{"formula": "SrMn₂C₂", "sg": "I4/mmm", "xc": "HSE", "calculated Eg [eV]": 0.00}
{"formula": "Cs₃AuBr₂", "sg": "I4/mmm", "case": "fixed Cs₃AuI₂ cell", "xc": "r²SCAN", "remark": "without LO-TO splitting", "top zone-centre optical mode [cm^-1]": 65}
{"formula": "RhPt₂Zn", "sg": "P4/mmm", "xc": "HSE", "remark": "without LO-TO splitting", "top zone-centre optical mode [cm^-1]": 220}
{"formula": "BaSrSe₂O₈", "sg": "P3̄m1", "xc": "MACE-MPA-0 (machine-learned potential)", "second-order elastic constant C44 [GPa]": 23.43, "maximum phonon frequency at Γ (simulation cell) [cm^-1]": 844.8, "Poisson's ratio (Hill)": 0.331, "longitudinal wave speed cL in a polycrystal [km s⁻¹]": 4.484, "aggregate shear-wave velocity VS [km s⁻¹]": 2.255, "Debye temperature ΘD from the average sound velocity [K]": 280.6}
{"formula": "NbW₂Mo₉", "sg": "Immm", "xc": "GGA-PBEsol", "volume [A^3/atom]": 15.5}
{"formula": "Ta4Pd5Pt", "sg": "Cmmm", "xc": "HSE", "remark": "without LO-TO splitting", "top zone-centre optical mode [cm^-1]": 205}
{"formula": "LaAgCdAs₂", "sg": "P3m1", "xc": "RPA@r²SCAN", "formation energy per atom [eV atom⁻¹]": -0.74}
{"formula": "In4GaP3As2", "sg": "Imm2", "case": "on the lattice of In4GaP3Sb2", "xc": "HISS", "calculated Eg [eV]": 0.71}
{"formula": "InPbCrF6", "sg": "P3", "xc": "LDA+U+SOC", "net magnetization [Bohr magnetons per atom]": 0.33}
{"formula": "BaIn₂Ga₂", "sg": "I4/mmm", "xc": "PET-OMat-S (machine-learned potential)", "formation energy per atom [eV atom⁻¹]": -0.41}
{"formula": "Zn₂AlIn₃O₈", "sg": "R3̄m", "xc": "GGA-PBEsol", "εs": 11.7}
{"formula": "Li₂NaInI₄", "sg": "P2/m", "xc": "GGA-PBEsol", "incompressibility [GPa]": 20}
{"formula": "NaCdIrH₆", "sg": "F4̄3m", "case": "under 7.5 GPa pressure", "xc": "LDA", "softest optical mode frequency at q = 0 (negative if unstable) [cm^-1]": 103.2}
{"formula": "CuHg₂AlTe₄", "sg": "I4̄", "xc": "GGA-PBEsol", "remark": "without LO-TO splitting", "top zone-centre optical mode [cm^-1]": 306}
{"formula": "LaNiAl", "sg": "P6̄2m", "xc": "HSE", "calculated Eg [eV]": 0.00, "experimental value": "LaNiAl (phase not stated): band gap 0 eV (a metal, no gap)"}
{"formula": "Rb₂Cd₂F₄BrCl", "sg": "I4mm", "xc": "HSE06+BSE", "n(589 nm) with excitonic effects": 1.725}
{"formula": "Zr₂WV₃", "sg": "R3̄m", "case": "fixed Zr₂WMo₃ cell", "xc": "rev-vdW-DF2", "density of electronic states g(E) within roughly 0.2 eV on either side of the Fermi level [states/eV per atom]": 1.918}
{"formula": "Ta3As5", "sg": "Cmcm", "xc": "GGA-PBEsol", "formation energy per atom [eV atom⁻¹]": -0.14}
{"formula": "Pb₃CdSnS₅", "sg": "R3m", "xc": "LDA", "volume [A^3/atom]": 23.2}
{"formula": "Y₂RuNi₃", "sg": "R3̄m", "xc": "HSE", "second-order elastic constant C33 [GPa]": 199.9, "second-order elastic constant C44 [GPa]": 37.57, "Poisson's ratio (Hill)": 0.375, "longitudinal wave speed cL in a polycrystal [km s⁻¹]": 4.812, "aggregate shear-wave velocity VS [km s⁻¹]": 2.149, "Debye temperature ΘD from the average sound velocity [K]": 288.8}
{"formula": "ZrNbAl₄", "sg": "P6/mmm", "xc": "GGA-PBEsol", "volume [A^3/atom]": 16.8}
{"formula": "baria", "sg": "P4₂/mnm", "xc": "B3LYP", "calculated Eg [eV]": 3.24, "experimental value": "BaO (Fm-3m): band gap 4.2 eV (single crystal)"}
{"formula": "yttrium monoaluminate", "sg": "P2₁/m", "xc": "Hartree-Fock", "calculated smallest direct gap [eV]": 14.16}
{"formula": "CaP₄", "sg": "P2₁/c", "xc": "GGA-PBEsol", "remark": "without LO-TO splitting", "top zone-centre optical mode [cm^-1]": 476}